{"formula": "ordered MgSe₀.₂S₀.₈", "sg": "I4/mmm, no. 139", "case": "(001) surface plane, outermost layer MgS, subsurface MgS, MgS and MgS, from the bulk band edges", "xc": "HSE06", "E_vac − E_CBM [eV]": 2.25}
{"formula": "CaPdAl", "sg": "Pbcm", "case": "(001) surface, ending in half a plane of Al over CaPd", "xc": "r2SCAN", "half the trace of the surface stress tensor (tensile positive) [N/m]": 0.8}
{"formula": "monoclinic dibarium magnesium disilicate", "case": "(010) surface plane, outermost layer 2 Ba, subsurface 2 O", "xc": "r2SCAN", "E_surf [J/m²]": 0.83}
{"formula": "chalcopyrite silver gallium disulfide", "sg": "I4̄2d, no. 122", "case": "(110) surface plane, outermost layer S, subsurface AgGa, from the bulk band edges", "xc": "HSE06", "E_vac − E_VBM [eV]": 6.54}
{"formula": "HfO2", "sg": "Pca21", "case": "interstitial P", "xc": "DD-RSH-CAM", "(3-/-) defect level above the top of the valence band [eV]": 5.00, "(3-/-) defect level below the bottom of the conduction band [eV]": 2.18}
{"formula": "Ba₃TeS₂", "sg": "P3̄m1, no. 164", "case": "(101̄1) surface plane, outermost layer a half layer of Ba, subsurface S, Ba and Te", "xc": "r2SCAN+rVV10", "change in distance of the outermost Ba atoms from the slab midplane on relaxation [Å]": -0.27}
{"formula": "Mo3Cr2MnB4", "sg": "Amm2", "case": "(113) surface, ending in Cr over MoB2 and, on the other side, ending in MoB over B", "xc": "r2SCAN", "mean surface excess energy per unit area [J/m²]": 2.86, "average tensile surface stress (τ_11 + τ_22)/2 [N/m]": 2.2}
{"formula": "Dy4Te3S4", "sg": "C2/m", "case": "S vacancy, site 4g at 0 0.28 0, in the growth that favours it most", "xc": "r2SCAN+rVV10 with HSE06 band edges", "remark": "further charges may be stable", "defect formation energy of the +2 charge state for E_F at the valence band edge [eV]": -0.33, "defect formation energy of the +1 charge state for E_F at the valence band edge [eV]": 0.99, "defect formation energy of the 0 charge state for E_F at the valence band edge [eV]": 2.35, "defect formation energy of the -1 charge state for E_F at the valence band edge [eV]": 4.24}
{"formula": "Ta₄Fe₄Si₇", "sg": "I4/mmm, no. 139", "case": "(101) surface plane, outermost layer a half layer of Ta₂Si₂, subsurface 2 Fe", "xc": "r2SCAN", "electron work function [eV]": 4.19}
{"formula": "tetragonal strontium titanium trioxide", "sg": "I4/mcm, no. 140", "case": "(101) surface plane, outermost layer a half layer of SrO₃, subsurface Ti, SrO₃ and Ti", "xc": "r2SCAN", "half the trace of the surface stress tensor (tensile positive) [N/m]": -0.9}
{"formula": "OsBr4", "sg": "Pbca", "case": "(001) surface, ending in 2 Br over Os, from the bulk band edges", "xc": "HSE06", "E_vac − E_CBM [eV]": 5.79}
{"formula": "RhSbS", "sg": "P2₁3, no. 198", "case": "(110) surface plane, outermost layer S, subsurface Rh, from the bulk band edges", "xc": "HSE06", "E_vac − E_VBM [eV]": 5.38}
{"formula": "Mg₃WN₄", "sg": "Pmn2₁, no. 31", "case": "Al_Mg, site 4b at 0.25 0.33 0.5, in the growth that favours it most", "xc": "r2SCAN with HSE06 band edges", "remark": "further charges may be stable", "ΔH_f (E_F = E_VBM + E_g/2) [eV]": 0.54}
{"formula": "BaAgSeF", "sg": "P4/nmm", "case": "N on Se's site", "xc": "HSE06", "(0/+) defect level above the top of the valence band [eV]": 0.30, "donor ionization energy (0/+) [eV]": 1.97, "acceptor ionization energy (-/0) [eV]": 1.22, "(-/0) defect level below the bottom of the conduction band [eV]": 1.05}
{"formula": "Sr₂MgTeO₆", "sg": "C2/m, no. 12", "case": "V_Te", "xc": "r2SCAN with HSE06 band edges", "unpaired electron count at charge +4": 0.00, "unpaired electron count at charge +3": 1, "unpaired electron count at charge +2": 0.00, "unpaired electron count at charge 0": 0.00, "unpaired electron count at charge -1": 1, "unpaired electron count at charge -2": 0.00}
{"formula": "scandium orthovanadate (ScVO₄)", "sg": "Cmcm, no. 63", "case": "Mo_V", "xc": "r2SCAN with HSE06 band edges", "remark": "further charges may be stable", "zero-phonon line for hole capture in charge state 0 [eV]": 3.84, "lattice relaxation energy for hole capture by the 0 charge state [eV]": 1.02, "average phonon energy ⟨ħω⟩ for hole trapping at a defect of charge 0 [meV]": 93, "Huang–Rhys factor S (lower bound, hole capture, q = 0)": 11.0, "ΔE_b (classical, nonradiative hole capture, q = 0) [eV]": 1.95, "luminescence band maximum for radiative capture of a hole by the defect with charge 0 [eV]": 2.82}
{"formula": "indium gallium zinc oxide (InGaZnO₄)", "sg": "P2/m, no. 10", "case": "(N_O + Mg_Zn) complex, an ordered alloy", "xc": "HSE06", "remark": "Mg_Zn–N_O(+5) has rearranged away from the named sites; Mg_Zn–N_O(+5) may not be converged; shallow levels aren't counted", "maximum stable charge [e]": 5}
{"formula": "K3Co2F7", "sg": "C2", "case": "(311) surface, ending in KF over Co and 2 F, from the bulk band edges", "xc": "HSE06", "E_vac − E_CBM [eV]": 1.26}
{"formula": "fluorite-type thorium(IV) oxide", "case": "O vacancy diffusion, 2+ charge state", "xc": "r2SCAN", "remark": "not checked against measurements", "migration barrier for a nearest-neighbor hop of 2.80 Å [eV]": 0.66}
{"formula": "BaCu₂SiSe₄", "sg": "P3₂21, no. 154", "xc": "r2SCAN", "Si–Se nearest-neighbor distance [Å]": 2.29, "Cu–Se nearest-neighbor distance [Å]": 2.44, "Ba–Se nearest-neighbor distance [Å]": 3.30}
{"formula": "EuO(NO₃)", "sg": "Aem2, no. 39", "xc": "r2SCAN+rVV10", "out-of-plane distance between a layer's outermost nuclei [Å]": 8.88, "centre-to-centre layer separation in the crystal [Å]": 9.53, "shortest interlayer contact [Å]": 2.83}
{"formula": "CaIn", "sg": "Pm3̄m, no. 221", "case": "(110) surface plane, outermost layer CaIn, subsurface CaIn", "xc": "r2SCAN", "change in distance of the outermost Ca atoms from the slab midplane on relaxation [Å]": 0.26, "change in distance of the outermost In atoms from the slab midplane on relaxation [Å]": -0.12}
{"formula": "γ′-Fe₃PdN", "case": "(110) surface plane, outermost layer a half layer of Fe, subsurface FePdN", "xc": "r2SCAN", "E_surf [J/m²]": 2.10}
{"formula": "Cd₄BeSe₅", "sg": "I4̄, no. 82", "case": "Se_Cd", "xc": "r2SCAN+rVV10 with HSE06 band edges", "remark": "further charges may be stable", "emission FWHM at 300 K for electron capture in charge state +1 [eV]": 0.40}